{"compound": "K2Mn2O3", "space_group": "P2_1/c", "system": "(100) plane strained biaxially by -1.5%", "method": "PET-OMat-S (machine-learned potential)", "E_strained − E_unstrained [meV per atom]": 2.263, "half-trace of the in-plane stress tensor (compression negative) [GPa]": -1.431}
{"compound": "GeSi", "space_group": "Pmma", "system": "(100) plane strained biaxially by -1.2%", "method": "Tersoff (force field)", "E_strained − E_unstrained [meV per atom]": 3.643, "half-trace of the in-plane stress tensor (compression negative) [GPa]": -2.329}
{"compound": "Ba2O9SrTi3", "space_group": "Cm", "system": "(001) plane strained biaxially by -0.5%", "method": "MACE-MPA-0+D3(BJ) (machine-learned potential)", "E_strained − E_unstrained [meV per atom]": 0.604, "half-trace of the in-plane stress tensor (compression negative) [GPa]": -1.555}
{"compound": "C2NbZr", "space_group": "R-3m", "system": "+0.75% [0001] uniaxial strain", "method": "PET-MAD-S 1.6 (machine-learned potential)", "E_strained − E_unstrained [meV per atom]": 0.732, "tension-positive uniaxial stress [GPa]": 2.687}
{"compound": "O6RuSr2Zr", "space_group": "I4/m", "system": "(001) plane strained biaxially by -2%", "method": "MACE-MPA-0 (machine-learned potential)", "E_strained − E_unstrained [meV per atom]": 8.791, "half-trace of the in-plane stress tensor (compression negative) [GPa]": -5.316}
{"compound": "HfNb2O8Zr", "space_group": "P-4m2", "system": "(001) plane strained biaxially by +3%", "method": "DFT-PBE", "E_strained − E_unstrained [meV per atom]": 32.76, "half-trace of the in-plane stress tensor (compression negative) [GPa]": 15.50}
{"compound": "Ca2F6KRb", "space_group": "Fm-3m", "system": "+2% [001] uniaxial strain", "method": "PET-OMat-S (machine-learned potential)", "E_strained − E_unstrained [meV per atom]": 1.995, "tension-positive uniaxial stress [GPa]": 1.705}
{"compound": "Ag3Cu3Sn2", "space_group": "Amm2", "system": "(001) plane strained biaxially by +1.6%", "method": "DFT-PBEsol", "remark": "doubtful", "E_strained − E_unstrained [meV per atom]": 3.101}
{"compound": "Al2GaInO6", "space_group": "Cm", "system": "(100) plane strained biaxially by +3%", "method": "DFT-PBE", "E_strained − E_unstrained [meV per atom]": 14.84, "half-trace of the in-plane stress tensor (compression negative) [GPa]": 7.064}
{"compound": "HgPbSeTe", "space_group": "P6_3mc", "system": "(0001) plane strained biaxially by +2.4%", "method": "PBE+D3(BJ)", "E_strained − E_unstrained [meV per atom]": 5.699, "half-trace of the in-plane stress tensor (compression negative) [GPa]": 0.965}
{"compound": "CrN3NbTi", "space_group": "P3m1", "system": "biaxially strained by -3% in the (0001) plane, cell otherwise fixed", "method": "PET-OMat-S (machine-learned potential)", "E_strained − E_unstrained [meV per atom]": 33.72, "half-trace of the in-plane stress tensor (compression negative) [GPa]": -20.00}
{"compound": "lithium indate", "space_group": "R-3m", "system": "+0.75% [0001] uniaxial strain", "method": "PBE+D3(BJ)", "E_strained − E_unstrained [meV per atom]": 0.256, "tension-positive uniaxial stress [GPa]": 0.982}
{"compound": "Mn2AsPS6", "system": "sheet, +3% biaxial strain in its plane", "method": "SevenNet-l3i5 (machine-learned potential)", "E_strained − E_unstrained [meV per atom]": 10.87, "average in-plane stress (tensile positive) [N/m]": 1.752}
{"compound": "Au2Ni3Sn2", "space_group": "Cm", "system": "-2.4% uniaxial strain along [010]", "method": "PET-OMat-S (machine-learned potential)", "E_strained − E_unstrained [meV per atom]": 2.313, "tension-positive uniaxial stress [GPa]": -1.776}
{"compound": "HfO8Ti3", "space_group": "C2/m", "system": "-0.8% [001] uniaxial strain", "method": "PET-OMat-S (machine-learned potential)", "E_strained − E_unstrained [meV per atom]": 0.317, "tension-positive uniaxial stress [GPa]": -1.104}
{"compound": "GeSi7", "space_group": "Amm2", "system": "+0.5% [001] uniaxial strain", "method": "Tersoff (force field)", "E_strained − E_unstrained [meV per atom]": 0.143, "tension-positive uniaxial stress [GPa]": 0.470}
{"compound": "CoTa2", "space_group": "I4/mcm", "system": "(001) plane strained biaxially by -2%", "method": "SevenNet-l3i5 (machine-learned potential)", "E_strained − E_unstrained [meV per atom]": 10.91, "half-trace of the in-plane stress tensor (compression negative) [GPa]": -5.626}
{"compound": "wurtzite boron nitride", "system": "(0001) plane strained biaxially by +1.5%", "method": "DFT-PBEsol", "E_strained − E_unstrained [meV per atom]": 8.533, "half-trace of the in-plane stress tensor (compression negative) [GPa]": 15.15}
{"compound": "MgGeN2", "space_group": "P3m1", "system": "+4.5% shear strain between [1-100] and [0001]", "method": "PET-MAD-S 1.6+D3(BJ) (machine-learned potential)", "E_strained − E_unstrained [meV per atom]": 4.993, "shearing stress [GPa]": 2.943}
{"compound": "ScInO3", "space_group": "R3c", "system": "+1% biaxial strain in the (10-10) plane, other dimensions held", "method": "DFT-PBEsol", "E_strained − E_unstrained [meV per atom]": 2.832, "half-trace of the in-plane stress tensor (compression negative) [GPa]": 3.655}
{"compound": "BaO6Ru2Sr", "space_group": "P4/mmm", "system": "+1% [110] uniaxial strain", "method": "SevenNet-0 (machine-learned potential)", "E_strained − E_unstrained [meV per atom]": 0.556, "tension-positive uniaxial stress [GPa]": 1.406}
{"compound": "delafossite copper indium oxide", "system": "(10-10) plane strained biaxially by +1%", "method": "DFT (LDA)", "E_strained − E_unstrained [meV per atom]": 2.301, "half-trace of the in-plane stress tensor (compression negative) [GPa]": 2.699}
{"compound": "CdMnSSe", "space_group": "R3m", "system": "(0001) plane strained biaxially by +2%", "method": "SevenNet-0 (machine-learned potential)", "E_strained − E_unstrained [meV per atom]": 6.340, "half-trace of the in-plane stress tensor (compression negative) [GPa]": 2.447}
{"compound": "GeS2Se2Sn", "system": "two-dimensional crystal, -2.4% uniaxial strain along the shortest lattice vector", "method": "PET-OMAD-S (machine-learned potential)", "E_strained − E_unstrained [meV per atom]": 4.314, "uniaxial membrane stress (negative in compression) [N/m]": -1.565}
{"compound": "MoSe3TeW", "system": "two-dimensional crystal, -1.5% uniaxial strain along the shortest lattice vector", "method": "DFT-PBE", "E_strained − E_unstrained [meV per atom]": 2.491, "uniaxial membrane stress (negative in compression) [N/m]": -1.637}
{"compound": "CaFeH6Mg", "space_group": "F-43m", "system": "(110) plane strained biaxially by +0.75%", "method": "DFT (LDA)", "E_strained − E_unstrained [meV per atom]": 0.372, "half-trace of the in-plane stress tensor (compression negative) [GPa]": 1.209}
{"compound": "Ni6GeSi", "space_group": "P4/mmm", "system": "+2% biaxial strain in the (001) plane", "method": "DFT-PBEsol", "E_strained − E_unstrained [meV per atom]": 7.694, "half-trace of the in-plane stress tensor (compression negative) [GPa]": 5.641}
{"compound": "O4SiSn", "space_group": "Cmmm", "system": "(001) plane strained biaxially by -1%", "method": "SCAN", "E_strained − E_unstrained [meV per atom]": 3.169, "half-trace of the in-plane stress tensor (compression negative) [GPa]": -4.829}
{"compound": "dihafnium nitride", "space_group": "P4_2/mnm", "system": "(001) plane strained biaxially by -1%", "method": "PET-OMat-S (machine-learned potential)", "E_strained − E_unstrained [meV per atom]": 3.510, "half-trace of the in-plane stress tensor (compression negative) [GPa]": -3.586}
{"compound": "wurtzite gallium(III) antimonide", "space_group": "P6_3mc", "system": "(0001) plane strained biaxially by +1.2%", "method": "DFT-PBE", "E_strained − E_unstrained [meV per atom]": 2.583, "half-trace of the in-plane stress tensor (compression negative) [GPa]": 1.164}
{"compound": "Pt3S3SeTe2", "system": "two-dimensional crystal, isotropic in-plane strain of -1%", "method": "DFT-PBE", "E_strained − E_unstrained [meV per atom]": 2.539, "average in-plane stress (tensile positive) [N/m]": -0.886}
{"compound": "gallium monophosphide", "space_group": "R-3m", "system": "(11-20) plane strained biaxially by -1%", "method": "AM05", "E_strained − E_unstrained [meV per atom]": 2.249, "half-trace of the in-plane stress tensor (compression negative) [GPa]": -1.752}